formula	symmetry	system	experimental value	theory	remark	result
CSi3	P2/m	-	-	HISS	-	density of states within about 0.4 eV of the Fermi level 0.073 states/eV per atom; highest zone-centre vibration of the computed cell 866.5 cm⁻¹
CdV2Te4	C2/m	on the lattice of MgV2Te4	-	PBEsol+DMFT	-	largest lasting moment of a d shell in the paramagnet 2.289 μB; largest instantaneous moment of a d shell 2.723 μB
Co2AgSi2	P4/mbm	-	-	r2SCAN meta-GGA	-	density of states within about 0.2 eV of the Fermi level 0.300 states/eV per atom
iodine(III) chloride (ICl3)	P-1	at 2 GPa	-	r2SCAN+D3(BJ)	-	lowest optical phonon at the zone centre (negative if imaginary) 60.78 cm⁻¹
Al4PAs3	Amm2	at 4 GPa	-	PET-OMAD-S (machine-learned potential)	-	mean lattice thermal conductivity at 300 K 37.97 W/(m K); mean lattice thermal conductivity at 300 K with a single isotope of each element 37.97 W/(m K)
PdHf2Mg2	I4/mmm	-	-	HSE06 hybrid DFT	-	volume 20 Å³/atom
AlAuPt2	P4/mmm	-	-	optB86b-vdW	-	density of states within about 0.2 eV of the Fermi level 0.146 states/eV per atom
NbNa3Se4	I-43m	-	-	HSE06 hybrid DFT	-	energy of formation -1.1 eV/atom
Ca4AsSbO	I4mm	+0.8% biaxial strain in the (100) plane	-	DFT (PBEsol)	-	calculated band gap 1.0 eV
Ge2C	I-4m2	-	-	HSE06 hybrid DFT	-	lowest optical phonon at the zone centre (negative if imaginary) 101.6 cm⁻¹
Te2As2Se	R-3m	-	-	SCAN	-	hole mass (harmonic mean over directions) 0.250 m_e
Ca3Sr3GeO8	C2/m	-1.5% biaxial strain in the (001) plane	-	DFT (PBEsol)	without LO-TO splitting	top optical phonon 552 cm-1
ZnSrBa	P4/mmm	on the lattice of BaCaZn	-	r2SCAN meta-GGA	-	density of states within about 0.2 eV of the Fermi level 0.861 states/eV per atom; Drude plasma energy (mean over directions) 3.581 eV; Drude plasma energy (in the basal plane) 3.843 eV; Drude plasma energy (along c) 2.990 eV; resistivity times mean free path, ρλ (mean over directions) 18.22 10⁻¹⁶ Ω m²; resistivity times mean free path, ρλ (in the basal plane) 15.85 10⁻¹⁶ Ω m²
NiYSi2	Amm2	-	-	r2SCAN meta-GGA	-	volume 19 Å³/atom
Ge5SSe3Te	R3m	+1% biaxial strain in the (0001) plane, other dimensions held	-	DFT (PBEsol)	without LO-TO splitting	top optical phonon 230 cm-1
Ir9FeCr2	P-3m1	-	-	r2SCAN meta-GGA	-	spin polarisation near the Fermi level 38.05 %; highest zone-centre vibration of the computed cell 240.7 cm⁻¹; largest spin moment on one atom 3.285 μB; energy of mixing from FeIr3 and CrIr3 in the Pm-3m structure 4.494 meV/atom
NaLuSb2O6	R3	-	-	HSE06 hybrid DFT	-	calculated smallest direct gap 3.243 eV
KFrF2	R-3m	-1.2% biaxial strain in the (0001) plane	-	HSE06 hybrid DFT	-	calculated band gap 7.0 eV
Mo6NbTa	P4/mmm	-	-	PET-MAD-S 1.6 (machine-learned potential)	-	volume 16 Å³/atom
In2Al3NAs4	Imm2	-	-	DFT (PBEsol)	-	density of states within about 0.4 eV of the Fermi level 0.058 states/eV per atom; shear modulus (Hill average) 36.64 GPa; Young's modulus (Hill average) 94.46 GPa; highest zone-centre vibration of the computed cell 481.1 cm⁻¹; energy of mixing from In5NAs4 and Al5NAs4 in the Imm2 structure 55.03 meV/atom; Poisson's ratio (Hill average) 0.289
B2AsP	P-4m2	3 + 3 superlattice	-	r2SCAN meta-GGA	-	volume 13 Å³/atom
HfMoP	P-62m	-	-	HSE12	-	density of states within about 0.2 eV of the Fermi level 0.242 states/eV per atom
Sr3PCl3	Pm-3m	-	-	PET-OMat-S (machine-learned potential)	-	lowest optical phonon at the zone centre (negative if imaginary) 60.20 cm⁻¹; mean lattice thermal conductivity at 300 K 3.278 W/(m K); mean lattice thermal conductivity at 300 K with a single isotope of each element 3.291 W/(m K)
Ba2MgS2I2	I4/mmm	-	-	PBEsol+D3(BJ)	doubtful: it includes the strain energy of another functional's geometry	energy of formation -2.1 eV/atom
InAlLa2Mg4O2	I4/mmm	-	-	vdW-DF-C09	-	volume 20 Å³/atom
K2MgTe2	Ibam	-	-	DFT (PBEsol)	-	energy of formation -1.0 eV/atom
Bi2S3	C2/c	-	Bi2S3 (bismuthinite, Pnma): formation enthalpy -143.1 kJ/mol, or -0.2966 eV/atom	DFT-LDA	doubtful: it includes the strain energy of another functional's geometry	energy of formation -0.4 eV/atom
Cu2CaBaSi2	P-3m1	-	-	HSE06 hybrid DFT	-	volume 23 Å³/atom
calcium indium oxide (CaIn2O4)	Fd-3m	-	-	DFT (PBEsol)	-	volume 14 Å³/atom
SrMgZn2HF7	Amm2	-	-	PET-MAD-S 1.6+D3(BJ) (machine-learned potential)	-	highest zone-centre vibration of the computed cell 1366 cm⁻¹
NaKSe6At2	R3	-	-	DFT (PBEsol)	doubtful	mean electronic relative permittivity 7.928; long-wavelength refractive index (mean over directions) 2.816
PbInIr2	P4/mmm	-	-	vdW-DF-cx	-	volume 18 Å³/atom